Ir$_{2}$GdSi$_{2}$ (I4/mmm), Ga on the Si site, 1 in 10 by DFT (PBEsol) (remark: not the ground state) → D(E) averaged from about 0.4 eV below to about 0.4 eV above E$_{F}$ 0.385 states/eV per atom, spin polarization around the Fermi energy -11.96 %, total spin magnetic moment of the cell 35.03 μB, maximum local spin moment 6.971 μB
NpOs2Si2 (I4/mmm), Cu substituting for Os, 1 in 10 by DFT (PBEsol) → D(E) averaged from about 0.4 eV below to about 0.4 eV above E$_{F}$ 1.624 states/eV per atom, spin polarization around the Fermi energy 66.20 %, total spin magnetic moment of the cell 17.13 μB, maximum local spin moment 3.318 μB
ε-tantalum(III) nitride (P$\bar{6}$2m), Pd on the Ta site (3-fold site), 1 in 18 by HSE06 hybrid DFT → D(E) averaged from about 0.4 eV below to about 0.4 eV above E$_{F}$ 0.161 states/eV per atom
SnAuMg$_{4}$ (R$\bar{3}$m) by vdW-DF-cx → D(E) averaged from about 0.4 eV below to about 0.4 eV above E$_{F}$ 0.374 states/eV per atom
Pd$_{3}$Ca$_{2}$Si (R$\bar{3}$m), Ga on the Si site, 1 in 4 by r²SCAN+rVV10 → D(E) averaged from about 0.4 eV below to about 0.4 eV above E$_{F}$ 0.322 states/eV per atom
SrAgCuSi2 (I-4m2) by r²SCAN+rVV10+SOC → D(E) averaged from about 0.4 eV below to about 0.4 eV above E$_{F}$ 0.308 states/eV per atom
Ti2ZnN (P63/mmc), Li substituting for Zn, 1 in 8 by r²SCAN+D3(BJ)-ATM → D(E) averaged from about 0.4 eV below to about 0.4 eV above E$_{F}$ 0.540 states/eV per atom
δ′-niobium(III) nitride by BEEF-vdW → D(E) averaged from about 0.4 eV below to about 0.4 eV above E$_{F}$ 0.216 states/eV per atom
Ga$_{2}$La$_{6}$NO (I4/mmm), Ce on the La site, 1 in 18 by DFT (PBEsol) → D(E) averaged from about 0.4 eV below to about 0.4 eV above E$_{F}$ 0.823 states/eV per atom, spin polarization around the Fermi energy 15.26 %, total spin magnetic moment of the cell 0.799 μB, maximum local spin moment 0.584 μB
In$_{2}$RhMg$_{6}$ (P31m), neutral Rh antisite on the In site, 54-atom cell by HISS → D(E) averaged from about 0.4 eV below to about 0.4 eV above E$_{F}$ 0.310 states/eV per atom
InZn$_{3}$Eu$_{2}$ (Cm) by DFT (PBEsol) (remark: doubtful) → D(E) averaged from about 0.4 eV below to about 0.4 eV above E$_{F}$ 2.258 states/eV per atom
ZnIr$_{4}$La$_{2}$Ge$_{3}$ (P$\bar{4}$m2), neutral N at an interstitial site, 30-atom cell by r²SCAN+rVV10 → D(E) averaged from about 0.4 eV below to about 0.4 eV above E$_{F}$ 0.464 states/eV per atom
GaAgV (P4/nmm) by vdW-DF-cx → D(E) averaged from about 0.4 eV below to about 0.4 eV above E$_{F}$ 0.494 states/eV per atom
AlZn$_{3}$Zr$_{4}$ (P4/mmm), neutral Al antisite on the Zn site (site 1 of 2), 32-atom cell by r2SCAN meta-GGA → D(E) averaged from about 0.4 eV below to about 0.4 eV above E$_{F}$ 0.657 states/eV per atom
TaSe2 (P-6m2) by HSEsol → D(E) averaged from about 0.4 eV below to about 0.4 eV above E$_{F}$ 0.549 states/eV per atom
Ti$_{6}$Ge$_{2}$Si (P31m), neutral vacant Ge site, 54-atom cell by r²SCAN+SOC → D(E) averaged from about 0.4 eV below to about 0.4 eV above E$_{F}$ 0.711 states/eV per atom
GaCuHf$_{4}$C$_{2}$ (P$\bar{6}$m2), Li on the Cu site, 1 in 4 by r2SCAN meta-GGA → D(E) averaged from about 0.4 eV below to about 0.4 eV above E$_{F}$ 0.467 states/eV per atom
RhMn$_{3}$La$_{2}$P$_{4}$ (P$\bar{4}$m2) by optB88-vdW → D(E) averaged from about 0.4 eV below to about 0.4 eV above E$_{F}$ 0.815 states/eV per atom
K2IrBr6 (Fm-3m), neutral K interstitial, 36-atom cell by r2SCAN meta-GGA → D(E) averaged from about 0.4 eV below to about 0.4 eV above E$_{F}$ 0.692 states/eV per atom
Ga$_{3}$MgBa (I$\bar{4}$m2) by DFT (PBEsol) → D(E) averaged from about 0.4 eV below to about 0.4 eV above E$_{F}$ 0.354 states/eV per atom
Ba2Ag3In4Ga (C222), Pb substituting for In (site 3 of 3), 1 in 12 by DFT-LDA → D(E) averaged from about 0.4 eV below to about 0.4 eV above E$_{F}$ 0.542 states/eV per atom
In$_{3}$Ca$_{4}$ (R$\bar{3}$), neutral vacant Ca site (next to 8 Ca and 6 In), 28-atom cell by HISS → D(E) averaged from about 0.4 eV below to about 0.4 eV above E$_{F}$ 0.435 states/eV per atom
NiSrGe$_{2}$ (P2/m), neutral vacant Ge site (site 3 of 3), 32-atom cell by DFT (PBEsol) → D(E) averaged from about 0.4 eV below to about 0.4 eV above E$_{F}$ 0.525 states/eV per atom
inverse Heusler CoMn$_{2}$Ge, Zn on the Co site, 25% Zn by WC (remark: doubtful) → D(E) averaged from about 0.4 eV below to about 0.4 eV above E$_{F}$ 0.863 states/eV per atom, spin polarization around the Fermi energy 38.08 %, total spin magnetic moment of the cell 11.7 μB, maximum local spin moment 2.647 μB
TiTa2VC3 (R3m), N substituting for C (next to 3 Ta and 3 V), 1 in 12 by r2SCAN meta-GGA (remark: doubtful: the average over energy may be far from the value at the Fermi level itself, and can even change the other way) → D(E) averaged from about 0.4 eV below to about 0.4 eV above E$_{F}$ 0.504 states/eV per atom
HfCo$_{2}$Si$_{2}$ (I4/mmm), Ga on the Si site, 1 in 10 by DFT (PBEsol) → D(E) averaged from about 0.4 eV below to about 0.4 eV above E$_{F}$ 0.556 states/eV per atom
MgZr4Cu (P4/mmm), Au substituting for Mg, 1 in 4 by v2-sregTM → D(E) averaged from about 0.4 eV below to about 0.4 eV above E$_{F}$ 0.867 states/eV per atom
AgAu$_{5}$Sb (P4/mmm), neutral vacant Sb site, 28-atom cell by HISS → D(E) averaged from about 0.4 eV below to about 0.4 eV above E$_{F}$ 0.300 states/eV per atom
In$_{3}$NAsSb (Cm) by HSE06 hybrid DFT → D(E) averaged from about 0.4 eV below to about 0.4 eV above E$_{F}$ 0.071 states/eV per atom
orthorhombic copper germanium selenide, Mo on the Cu site, 25% Mo by OFR2 → D(E) averaged from about 0.4 eV below to about 0.4 eV above E$_{F}$ 0.334 states/eV per atom
SnAlZr$_{10}$Sb$_{4}$ (C2) by DFT-LDA → D(E) averaged from about 0.4 eV below to about 0.4 eV above E$_{F}$ 0.760 states/eV per atom
BaRhPtIn2 (P4/nmm), neutral Pt vacancy, 30-atom cell by r²SCAN+SOC → D(E) averaged from about 0.4 eV below to about 0.4 eV above E$_{F}$ 0.488 states/eV per atom